Simulation summary

pristine monoclinic HfO2(-111), surface Hf atom (bonded to 6 O, and to N of the adsorbate; 0.8 Å below the adsorbate-free surface's top heavy atom) beside the adsorbed product of the step SiH(NMe2)3 → SiH(NMe2)2* + NMe2*, areal coverage of 0.76 per square nanometer by r2SCAN on r2SCAN+rVV10 geometries (remark: the product may have lower forms) => Bader charge of Hf (ground state) 2.62 e, Bader charge of Hf (with the core hole, counting its charge) 2.71 e